When Rh(cod)Cp adsorbed on Rh(111) precovered with 1.3 (Cp) per nm² (1.57 nm² cell, cod: 1,5-cyclooctadiene) is calculated with rev-vdW-DF2, the shortest bond from adsorbate C to surface Rh is 2.22 Å, the longest Rh-C bond length within the adsorbate is 2.44 Å and the longest C-C bond length within the adsorbate is 1.54 Å. We ran r2SCAN+rVV10 on wz-ZnO:Li,Sc with 8.33% Li and 8.33% Sc as percentages of all cation sites (fully relaxed Zn40Li4Sc4O48 supercell, one special quasi-random structure) (remark: not checked against measurements) and found that its static permittivity perpendicular to c (at fixed strain) is 8.65 and its static permittivity along c (at fixed strain) is 11.11. When the gas-phase dissociative electron attachment e⁻ + Ga(iPr)2 → Ga(iPr) + iPr⁻ is calculated with B2GP-PLYP-D3(BJ)//ωB97X-D3(BJ) (remark: not checked against measurements), the thermochemical threshold energy at 0 K is 1.43 eV. We ran r2SCAN-D4/SMD//B3LYP-D4 with no outer waters and a literature proton hydration energy on the aqueous equilibrium [TiO(H2O)5]²⁺ + Cl⁻ + H⁺ ⇌ [TiCl(OH)(H2O)4]²⁺ + H2O (remark: not checked against measurements, and ωB97M-V/SMD's mean absolute error on binding constants is 8.1 log units) and found that its log10 of the equilibrium constant at 25 °C is 1.0. When the reaction BCl3 → BCl2* + Cl* on clean p(2×2)-reconstructed Ge(100) surface with asymmetric dimers (cell footprint 1.28 nm², gas pressure set to 10 Pa) is calculated with transition-state theory on r2SCAN+rVV10 (remark: this method missed its lab check on sticking probabilities; a by-product's leaving isn't counted; a lower path may exist; no saddle was found; the adsorbed molecule has a nearly broken bond; the product can fall back, so it assumes a further step that takes 1 s), the log10 of the net rate per site in s⁻¹, ignoring competing reactions (150 °C) is 3.1, the log10 of the net rate per site in s⁻¹, ignoring competing reactions (250 °C) is 0.3, the log10 of the net rate per site in s⁻¹, ignoring competing reactions (350 °C) is -1.6 and the log10 of the net rate per site in s⁻¹, ignoring competing reactions (450 °C) is -3.0. We ran collision-limit rate theory on PBE0-D3(BJ)//ωB97X-D3(BJ) on the gas-phase ligand substitution of ScCl3 with SiH3N(CH3)2, giving Sc(N(CH3)2)Cl2 and releasing SiH3Cl (remark: not checked against measurements; no saddle was found, and the real rate may be far lower; the pair may be trapped as a complex) and found that its log10 of an upper bound on the rate constant in cm³ molecule⁻¹ s⁻¹ (100 °C, high-pressure limit) is -14.9, its log10 of an upper bound on the rate constant in cm³ molecule⁻¹ s⁻¹ (200 °C, high-pressure limit) is -13.8, its log10 of an upper bound on the rate constant in cm³ molecule⁻¹ s⁻¹ (300 °C, high-pressure limit) is -13.1 and its log10 of an upper bound on the rate constant in cm³ molecule⁻¹ s⁻¹ (400 °C, high-pressure limit) is -12.6. When neutral loss of CF3 on electron ionization of gaseous GeH(CF3) (products: GeH⁺ + CF3 + 2 e⁻) is calculated with PBE0-D3(BJ)//ωB97X-D3(BJ) (remark: not checked against measurements), the thermochemical threshold energy at 0 K is 10.40 eV. When P42/nmc tetragonal HfO2 containing 6.25% silicon on the metal sites (in-plane cell vectors of the polar phase's (111) plane scaled by -2% biaxial strain, own orientation of lowest energy, one special quasi-random Hf30Si2O64 cell) is calculated with HSE06 on r2SCAN+rVV10 geometries (remark: not checked against measurements; the tetragonal cell is distorted, and is tetragonal only on average), the highest filled level relative to the polar Pca21 film's (aligned at the anions) is -0.09 eV and the lowest empty level relative to the polar Pca21 film's (aligned at the anions) is 0.01 eV. We ran optB88-vdW//rev-vdW-DF2 on Ti(CH3)Cl(a) → Ti(CH3)(a) + Cl(a) on TiN(100)-N/Ti (remark: the same calculation in rev-vdW-DF2 missed its lab check; the top lies below the separated reactants or products) and found that its activation barrier from the adsorbed reactant is 1.52 eV. When the reaction Ru(C2H5)Cp(CO)2* + O* → Ru(cyclo[CCHCHCHCH])(C2H5)(CO)2* + OH* on Ru(0001) precovered with 7.5 O per nm² (1.59 nm² surface supercell) is calculated with harmonic transition-state theory on optB88-vdW//rev-vdW-DF2 (remark: the same calculation in rev-vdW-DF2 missed its lab check on clean surfaces' barriers; an adsorbed state may be short-lived; a lower minimum lies just before the saddle; may be too fast, as any rise to the separated fragments isn't counted), the log10 of the forward rate constant in s⁻¹ (200 °C, per site at unit coverages) is 8.9, the log10 of the forward rate constant in s⁻¹ (300 °C, per site at unit coverages) is 9.6 and the log10 of the forward rate constant in s⁻¹ (400 °C, per site at unit coverages) is 10.2. When interstitial Fe in C [Fd-3m] (charge -1, 1 unpaired electron, no free-carrier scattering, 1e20 defects/cm³, 300 K, relaxation-time approximation) is calculated with r2SCAN + T-matrix and Boltzmann transport (remark: this method missed its lab check on dopants that give free carriers; leaves out scattering by the defect's spin or reorientation; rough, as its spin state depends on the k-points), the phonon frequency (below which 50% of the heat is carried) is 10 THz and the phonon mean free path (below which 50% of the heat is carried) is 71 nm. When the reaction Ba* + 2 F* → Ba vacancy + BaF2(g) at a top Ba atom (originally bonded to 7 F) on BaF2 (111) surface (surface unit cell of 1.48 nm²) is calculated with RPBE//r2SCAN+rVV10 (remark: not checked against measurements), the desorption energy of the etch product is 4.29 eV. We ran scalar-relativistic PBE0 on an isolated pair of neutral Be and Mg atoms (lowest electronic state found, relative to the separate atoms) (remark: not checked against measurements) and found that its interaction energy (1.2 Å apart) is 12.03 eV, its interaction energy (1.3 Å apart) is 9.423 eV, its interaction energy (1.4 Å apart) is 7.418 eV, its interaction energy (1.5 Å apart) is 5.865 eV, its interaction energy (1.6 Å apart) is 4.405 eV and its interaction energy (1.8 Å apart) is 2.444 eV. When the Ge-vacancy defect in suspended monolayer GeSe with the puckered, black-phosphorus-like structure is calculated with rev-vdW-DF2, the most stable charge with Fermi level in mid gap is -1 e. We ran scalar-relativistic ωB97M-V on an isolated pair of neutral Mo and W atoms (lowest electronic state found, relative to the separate atoms) (remark: not checked against measurements) and found that its interaction energy (0.8 Å apart) is 617.1 eV, its interaction energy (0.9 Å apart) is 362.9 eV and its interaction energy (1 Å apart) is 214.4 eV. When C interstitial inside the layer of free-standing monolayer 1T-HfS2 is calculated with HSE06 (remark: a further charge may be stable), the most stable charge with Fermi level in mid gap is 0.00 e, the highest stable charge is 2 e and the lowest stable charge is 0.00 e. When the gas-phase dissociative electron attachment e⁻ + AlMe2(OSiH3) → AlMe2 + SiH3O⁻ is calculated with PBE0-D3(BJ)//ωB97X-D3(BJ) (remark: not checked against measurements), the thermochemical threshold energy at 0 K is 2.58 eV. We ran r2SCAN on HSE06 geometries on a F_O center in monoclinic zirconium oxide (charge 0, spin 1/2, on the O site with 3 Zr at a mean 2.09 Å, about C1 symmetry, nucleus: Zr with 7 O at 2.06 to 2.25 Å, 3.41 Å from the atom with the most spin) (remark: not checked against measurements) and found that its quadrupole coupling eQVzz/h of ⁹¹Zr is -26.1 MHz. We ran PBE0-D3(BJ)/SMD//B3LYP-D4 with 12 explicit outer waters on the electrode reaction [Ru(OH)2(H2O)4]⁺ + H⁺ + e⁻ ⇄ [Ru(OH)(H2O)5]⁺ in aqueous media (remark: the method's mean absolute error on like measurements is 0.19 V) and found that its standard reduction potential vs SHE is -0.19 V. We ran HSE06 (partly with r2SCAN force constants) + T-matrix and Boltzmann transport on Zr on Al's site in zinc-blende AlAs [F-43m] (charge +1, no free-carrier scattering, 1e20 defects/cm³) (remark: the same calculation in r2SCAN missed its lab check on dopants that give free carriers; the defect's scattering is probably a little low) and found that its lattice thermal conductivity at 300 K (free paths limited by boundaries to 20 nm) is 6.82 W/(m K), its lattice thermal conductivity at 300 K (free paths limited by boundaries to 100 nm) is 13.5 W/(m K) and its lattice thermal conductivity at 300 K (free paths limited by boundaries to 1000 nm) is 22.2 W/(m K). When the scandium–indium neutral-atom pair in isolation (lowest state identified, spin-unrestricted SCF) is calculated with scalar-relativistic r2SCAN, the net number of unpaired spins (1.3 Å apart) is 4, the net number of unpaired spins (1.4 Å apart) is 4, the net number of unpaired spins (1.5 Å apart) is 4, the net number of unpaired spins (1.6 Å apart) is 2, the net number of unpaired spins (1.8 Å apart) is 2 and the net number of unpaired spins (2 Å apart) is 2. We ran rev-vdW-DF2//r2SCAN+rVV10 on the reaction Ga(CH3)3(g) → Ga(CH3)2* + CH3* (dissociative adsorption; Ga(CH3)2 goes to the N atom and CH3 to the Al atom) at two bonded surface atoms (bare Al and bare N) on clean AlN(10-10) (1.23 nm² cell) (remark: not checked against measurements) and found that its reaction energy (from the separated reactants to the product) is -2.25 eV. When the dissociation of an isolated SeHF molecule into SeH and F⁻ upon capture of a free electron is calculated with r2SCAN-D4//ωB97X-D3(BJ) (remark: not checked against measurements), the thermochemical threshold energy at 0 K is -0.03 eV. We ran PBEsol (partly with r2SCAN force constants) + T-matrix and Boltzmann transport on a P_Sn center in tetragonal rutile stannic oxide (defects of charge +1 at 1 × 10²⁰ cm⁻³, no scattering by free electrons or holes) (remark: the same calculation in r2SCAN missed its lab check on dopants that give free carriers; the defect's scattering is probably a little low) and found that its mean phonon-defect scattering rate (1.5 THz) is 1.2 ns⁻¹, its mean phonon-defect scattering rate (2 THz) is 4.0 ns⁻¹, its mean phonon-defect scattering rate (3 THz) is 47 ns⁻¹, its mean phonon-defect scattering rate (4 THz) is 67 ns⁻¹, its mean phonon-defect scattering rate (6 THz) is 100 ns⁻¹ and its mean phonon-defect scattering rate (8 THz) is 130 ns⁻¹. When the Sc_Ga-Va_Ga complex in alpha-gallium(III) nitride (net magnetization 2 μB (q = +1), 3 μB (q = 0)) is calculated with DD-r2SCAN (remark: may be a broken-symmetry spin state; the spin is unsure; the pair isn't bound at some charges; such values missed their lab check), the relaxation energy (charge +1, from the geometry of charge 0) is 0.54 eV, the Huang Rhys factor (charge +1, from the geometry of charge 0) is 13, the effective phonon energy (charge +1, along the +1/0 configuration coordinate) is 35 meV, the relaxation energy (charge 0, from the geometry of charge +1) is 0.46 eV, the Huang Rhys factor (charge 0, from the geometry of charge +1) is 11 and the effective phonon energy (charge 0, along the +1/0 configuration coordinate) is 34 meV. When the reaction Mo(CH2CHCH2)Cp(CO)2* + H* → MoCp(CO)2* + CH3CHCH2* on Mo(111) is calculated with harmonic transition-state theory on r2SCAN+rVV10//rev-vdW-DF2 (remark: the same calculation in rev-vdW-DF2 missed its lab check on barriers; the path may rise further; only an estimate, as no saddle converged), the log10 of the forward rate constant in s⁻¹ (200 °C, per site at unit coverages) is 2.4, the log10 of the forward rate constant in s⁻¹ (300 °C, per site at unit coverages) is 4.4, the log10 of the forward rate constant in s⁻¹ (400 °C, per site at unit coverages) is 5.8 and the log10 of the backward rate constant in s⁻¹ (300 °C, per site at unit coverages) is -6.9. When TS1 for Si–O cleavage by HF in the SiO2 cluster model Si(OH)2F-OSi(OH)3 in aqueous solution (3 further explicit waters, etchant at 1 mol/L, associative path; at this point: Si-F forms) is calculated with B3LYP-D4/C-PCM, the Si-O distance (bond to the leaving group) is 1.625 Å, the magnitude of the imaginary frequency is 200 cm-1, the Si-F distance (forming bond) is 2.253 Å and the angle between the forming bond and the bond to the leaving group is 84 degrees. When CF4 adsorbed on the clean, buckled-dimer Si(100)-p(2×2) surface (molecularly adsorbed at 0.85 per nm²) is calculated with r2SCAN+rVV10 (remark: this method missed its lab check), the adsorption energy (negative if bound) is -0.21 eV. When the gas-phase reaction GaH2Br → GaH + HBr is calculated with CCSD(T)//PBE0-D3(BJ) (remark: not checked against measurements), the reaction enthalpy at 298 K is 185.7 kJ/mol. When the gas-phase reaction BiH2(OEt) → BiH3 + MeCHO is calculated with transition-state theory on ωB97M-V//PBE0-D3(BJ) (remark: not checked against measurements), the log10 of the high-pressure rate constant in s⁻¹ (200 °C) is -9.2, the log10 of the high-pressure rate constant in s⁻¹ (300 °C) is -5.2 and the log10 of the high-pressure rate constant in s⁻¹ (400 °C) is -2.4. When the gas-phase dissociative electron attachment e⁻ + ZrCl2(NEt2) → ZrCl(NEt2)⁻ + Cl is calculated with ωB97M-V//ωB97X-D3(BJ) (remark: not checked against measurements), the thermochemical threshold energy at 0 K is 4.58 eV. When the first intermediate in the aqueous cleavage of the Si-Si bond of Si(SiH3)F2-SiH3 (a cluster model of silicon) by H2F3⁻ (3 further explicit waters, etchant at 1 mol/L, associative path; at this point: adduct) is calculated with ωB97M-V/SMD//B3LYP-D4, the Si-Si Wiberg bond order (bond to the leaving group) is 0.92, the intrinsic atomic orbital charge on the central Si is 1.21 e and the intrinsic atomic orbital charge on the leaving Si is 0.30 e.